[DFT (r2SCAN)] Sn6PAs3 in R-3m: cell volume per atom = 30.1 Å3/atom